First-principles data

Crystal  Functional  Remark  d_min(Hf-Hf) [Å]  Closest Hf-N distance [Å]  d_min(N-N) [Å]
(110)/(114)[1-10] asymmetric tilt CSL boundary (Σ = 3) in B1-phase HfN  r²SCAN  a lower structure may exist  3.03  2.11  2.74